{"compound": "tetragonal SiSe2", "space_group": "I-42d", "system": "(101) face", "method": "r²SCAN", "surface energy σ [J m⁻²]": 0.09}
{"compound": "sulvanite (Cu3VS4)", "system": "(100) face, alternate slab termination", "method": "r²SCAN", "remark": "may be polar", "surface energy σ [J m⁻²]": 0.72}
{"compound": "rhombohedral GaVO2", "space_group": "R-3m", "system": "(01-15) face", "method": "r²SCAN", "surface energy σ [J m⁻²]": 1.09}
{"compound": "PaOI3", "space_group": "C2/m", "system": "(30-1) surface", "method": "r2SCAN+rVV10", "surface energy σ [J m⁻²]": 0.12}
{"compound": "tetragonal AgCu2VTe4", "space_group": "P-42m", "system": "(111) face", "method": "r2SCAN+rVV10", "remark": "may be polar", "surface energy σ [J m⁻²]": 0.62}
{"compound": "MnAl7Nb7WO32", "space_group": "Pm", "system": "(110) surface", "method": "r²SCAN", "remark": "perhaps lowered by a distortion", "surface energy σ [J m⁻²]": 1.21}
{"compound": "V2MoO8", "space_group": "Cmm2", "system": "(131) surface", "method": "r2SCAN+rVV10", "remark": "may be polar", "surface energy σ [J m⁻²]": 0.67}
{"compound": "tetragonal Sc5Zr2Ta3Os10", "space_group": "I4/mmm", "system": "(001) face", "method": "r²SCAN", "surface energy σ [J m⁻²]": 3.08}
{"compound": "tetragonal PbCu16Zn8Si7Te32", "space_group": "P-42m", "system": "(001) face", "method": "r²SCAN", "surface energy σ [J m⁻²]": 0.43}
{"compound": "trigonal InGa5(OH)6F12", "space_group": "P-3", "system": "(01-12) face", "method": "r²SCAN", "surface energy σ [J m⁻²]": 0.53}
{"compound": "Sc4HfN5", "space_group": "I4/mmm", "system": "(112) surface", "method": "r²SCAN", "surface energy σ [J m⁻²]": 1.84}
{"compound": "orthorhombic SnO2", "space_group": "Pbcn", "system": "(011) face", "method": "r²SCAN", "surface energy σ [J m⁻²]": 1.56}
{"compound": "orthorhombic NaMgSbO4", "space_group": "Pbcn", "system": "(110) face", "method": "r²SCAN", "surface energy σ [J m⁻²]": 0.77}
{"compound": "rhombohedral Mg3Zn2O5", "space_group": "R-3m", "system": "(10-17) face", "method": "r²SCAN", "surface energy σ [J m⁻²]": 1.26}
{"compound": "cubic YHfIr2", "space_group": "Fm-3m", "system": "(111) face", "method": "r²SCAN", "surface energy σ [J m⁻²]": 1.55}
{"compound": "tetragonal Fe3Co2B3", "space_group": "I-42m", "system": "(110) face", "method": "r²SCAN", "surface energy σ [J m⁻²]": 2.62}